Relaxed structures from a DFT study of the gas-phase protolysis MoI4 + H2O2 → Mo(OOH)I3 + HI

They can include metastable forms and fragments. Learned potentials proposed many of the starting structures.

A free molecule (1 H, 3 I, 1 Mo and 2 O atoms, triplet), relaxed in ωB97X-D3(BJ):
7
pbc="F F F"
Mo -0.091 0.229 -0.488
I 1.979 -1.211 -0.952
I 0.483 2.704 -0.218
I -1.253 0.196 -2.766
O -1.22 -0.529 0.811
O -0.146 -0.255 1.734
H 0.247 -1.135 1.879

A free molecule (1 H, 3 I, 1 Mo and 2 O atoms, singlet), relaxed in ωB97X-D3(BJ):
7
pbc="F F F"
Mo 0.16 -0.243 -0.47
I 1.035 -0.099 -2.862
I -0.833 -2.594 -0.42
I 2.33 -0.051 0.878
O -0.995 1.187 -0.102
O -1.124 0.607 1.213
H -0.572 1.193 1.764

The reactants' complex (2 H, 4 I, 1 Mo and 2 O atoms, triplet), relaxed in ωB97X-D3(BJ):
9
pbc="F F F"
Mo -0.702 0.788 0.001
I 1.722 1.668 -0.043
I -1.667 -0.014 2.244
I -1.619 -0.137 -2.183
I -1.84 3.078 -0.046
O 1.407 -1.687 -0.594
H 1.894 -0.838 -0.661
O 0.281 -1.312 0.184
H 0.524 -1.547 1.097
